First-principles data

Q: What does r2SCAN+rVV10 give for H2O adsorbed on a full inhibitor layer of ethanol (bound by EtOH + OH* → C2H5O* + H2O; 5.6 per nm²) on Cu2O(100) with 5.6 bridging OH per nm² (a model of copper's native oxide) (1.43 nm² cell)?
A: The difference in cell dipole moment, after minus before adsorption (positive if its positive end points outward) is -0.19 e Å, the ZPE correction to the adsorption energy is 0.08 eV and the adsorption entropy ΔS_ads at 250 °C and 1 bar, harmonic approximation is -130 J/(mol K).

Task: estimate the r2SCAN+rVV10 result for MoF6 adsorbed on hydroxylated hexagonal La2O3(0001), with 10.0 OH per nm² (1.20 nm² cell) (remark: includes a surface proton's move; the slab has a lower form; the surface has many forms, and lower ones may exist).
Answer: difference in cell dipole moment, after minus before adsorption (positive if its positive end points outward) -0.95 e Å, ZPE correction to the adsorption energy 0.12 eV and adsorption entropy ΔS_ads at 250 °C and 1 bar, harmonic approximation -208 J/(mol K)

Task: estimate the r2SCAN+rVV10 result for bis(cyclopentadienyl)ruthenium adsorbed on α-cristobalite SiO2(101) with 4.9 single silanols per nm² (1.63 nm² cell).
Answer: difference in cell dipole moment, after minus before adsorption (positive if its positive end points outward) 0.50 e Å, ZPE correction to the adsorption energy 0.05 eV and adsorption entropy ΔS_ads at 250 °C and 1 bar, harmonic approximation -164 J/(mol K)

Q: What does r2SCAN+rVV10 give for MoO2Cl2 adsorbed on W(110), with half a layer of O in threefold hollows (2×1) (1.13 nm² cell) (remark: a bond of the adsorbed molecule is much longer than in the gas)?
A: The difference in cell dipole moment, after minus before adsorption (positive if its positive end points outward) is -0.43 e Å, the adsorption-induced work function change is 0.65 eV, the ZPE correction to the adsorption energy is 0.02 eV and the adsorption entropy ΔS_ads at 250 °C and 1 bar, harmonic approximation is -206 J/(mol K).

Task: estimate the r2SCAN+rVV10 result for (cyclopentadienyl)trimethoxohafnium adsorbed on clean C54-TiSi2(001) (1.57 nm² cell) (remark: the slab has a lower form).
Answer: difference in cell dipole moment, after minus before adsorption (positive if its positive end points outward) 0.32 e Å, adsorption-induced work function change -0.39 eV, ZPE correction to the adsorption energy 0.05 eV and adsorption entropy ΔS_ads at 250 °C and 1 bar, harmonic approximation -279 J/(mol K)

Task: estimate the r2SCAN+rVV10 result for tricarbonyl(2,3-dimethylbutadiene)ruthenium adsorbed on 4H-SiC(0001), with one OH on each top Si atom (0.98 nm² cell) (remark: on the hexagonally stacked one of this polytype's two terraces).
Answer: difference in cell dipole moment, after minus before adsorption (positive if its positive end points outward) -0.05 e Å, ZPE correction to the adsorption energy 0.02 eV and adsorption entropy ΔS_ads at 250 °C and 1 bar, harmonic approximation -193 J/(mol K)

Q: What does r2SCAN+rVV10 give for tricarbonyl(2,3-dimethylbutadiene)ruthenium adsorbed on F-terminated amorphous Al2O3 (7.2 F nm⁻²) (1.11 nm² cell) (remark: one patch of a glass that a learned potential made; the slab has a lower form)?
A: The difference in cell dipole moment, after minus before adsorption (positive if its positive end points outward) is 0.62 e Å, the ZPE correction to the adsorption energy is 0.04 eV and the adsorption entropy ΔS_ads at 250 °C and 1 bar, harmonic approximation is -204 J/(mol K).

Task: estimate the r2SCAN+rVV10 result for H2 adsorbed on a full inhibitor layer of aniline (bound by aniline + OH* → C6H6N* + H2O; 2.7 per nm²) on amorphous MoO3 with 4.1 OH per nm² (a model of molybdenum's native oxide) (1.46 nm² cell) (remark: one patch of a glass that a learned potential made).
Answer: difference in cell dipole moment, after minus before adsorption (positive if its positive end points outward) -0.02 e Å, ZPE correction to the adsorption energy 0.04 eV and adsorption entropy ΔS_ads at 250 °C and 1 bar, harmonic approximation -60 J/(mol K)

Q: What does r2SCAN+rVV10 give for tris(acetylacetonato)ruthenium adsorbed on bare Cu(111) (1.48 nm² cell) (remark: a lower, reacted state exists)?
A: The difference in cell dipole moment, after minus before adsorption (positive if its positive end points outward) is 1.16 e Å, the adsorption-induced work function change is -1.41 eV, the ZPE correction to the adsorption energy is -0.07 eV and the adsorption entropy ΔS_ads at 250 °C and 1 bar, harmonic approximation is -253 J/(mol K).

Q: What does r2SCAN+rVV10 give for (ethylcyclopentadienyl)(pyrrolyl)ruthenium adsorbed on bare cubic TaN(100), distorted (1.54 nm² cell) (remark: a structure isn't fully relaxed; the adsorbed molecule has a nearly broken bond; the ideal slab's distortion is peculiar to this cell)?
A: The difference in cell dipole moment, after minus before adsorption (positive if its positive end points outward) is 0.24 e Å, the adsorption-induced work function change is -0.22 eV, the ZPE correction to the adsorption energy is 0.00 eV and the adsorption entropy ΔS_ads at 250 °C and 1 bar, harmonic approximation is -195 J/(mol K).

Task: estimate the r2SCAN+rVV10 result for Si(NCO)4 adsorbed on amorphous Si3N4, surface groups: 4.3 NH2/nm² + 4.3 NH/nm² (1.16 nm² cell) (remark: one patch of a glass that a learned potential made; the slab has a lower form).
Answer: difference in cell dipole moment, after minus before adsorption (positive if its positive end points outward) -0.35 e Å, ZPE correction to the adsorption energy 0.03 eV and adsorption entropy ΔS_ads at 250 °C and 1 bar, harmonic approximation -219 J/(mol K)

Task: estimate the r2SCAN+rVV10 result for H2 adsorbed on wurtzite CoO(0001) with 5.7 bridging OH per nm² (a model of cobalt's native oxide), carrying the product of Ru(dmbd)(CO)3 → Ru(dmbd)(CO)2* + CO (1.40 nm² cell).
Answer: difference in cell dipole moment, after minus before adsorption (positive if its positive end points outward) 0.00 e Å, ZPE correction to the adsorption energy 0.06 eV and adsorption entropy ΔS_ads at 250 °C and 1 bar, harmonic approximation -78 J/(mol K)

Q: What does r2SCAN+rVV10 give for H2 adsorbed on non-crystalline HfO2 (OH coverage 6.7 nm⁻²) carrying the Mo(cht)(CO)2* fragment of Mo(cht)(CO)3 → Mo(cht)(CO)2* + CO (1.19 nm² cell) (remark: one patch of a glass that a learned potential made; the precursor's own reaction is doubtful; the reference surface relaxed to a lower form)?
A: The difference in cell dipole moment, after minus before adsorption (positive if its positive end points outward) is -0.01 e Å, the ZPE correction to the adsorption energy is 0.07 eV and the adsorption entropy ΔS_ads at 250 °C and 1 bar, harmonic approximation is -82 J/(mol K).

Task: estimate the r2SCAN+rVV10 result for H2 adsorbed on N-MoOF3* on AlN(0001) (surface Al terminated by 75% NH2 and 25% NH3), formed by reaction of MoOF4 with N-H* and elimination of HF (1.00 nm² cell) (remark: the polar slab has an unscreened field; the precursor's own reaction is doubtful; the reference surface relaxed to a lower form).
Answer: difference in cell dipole moment, after minus before adsorption (positive if its positive end points outward) 0.07 e Å, ZPE correction to the adsorption energy 0.07 eV and adsorption entropy ΔS_ads at 250 °C and 1 bar, harmonic approximation -74 J/(mol K)

Q: What does r2SCAN+rVV10 give for H2 adsorbed on hydroxylated monoclinic ZrO2(-111), with 4.5 bridging OH per nm², carrying the product of Mo(PhEt)2 → Mo(PhEt)* + PhEt (1.33 nm² cell) (remark: the precursor's own reaction is doubtful)?
A: The difference in cell dipole moment, after minus before adsorption (positive if its positive end points outward) is -0.03 e Å, the ZPE correction to the adsorption energy is 0.10 eV and the adsorption entropy ΔS_ads at 250 °C and 1 bar, harmonic approximation is -94 J/(mol K).

Q: What does r2SCAN+rVV10 give for H2 adsorbed on amorphous Ta2O5 with 4.7 OH per nm², carrying the product of O-H* + MoOF4 → O-MoOF3* + HF (1.27 nm² cell) (remark: one patch of a glass that a learned potential made; the precursor's own reaction is doubtful; the slab has a lower form)?
A: The difference in cell dipole moment, after minus before adsorption (positive if its positive end points outward) is -0.01 e Å, the ZPE correction to the adsorption energy is 0.04 eV and the adsorption entropy ΔS_ads at 250 °C and 1 bar, harmonic approximation is -60 J/(mol K).